Simulation summary

Co3NiAl4 [Im-3m] by DFT-PBE (remark: doubtful: it includes the strain energy of another functional's geometry) -> energy of mixing from CoAl and NiAl in the Pm-3m structure 13.24 meV/atom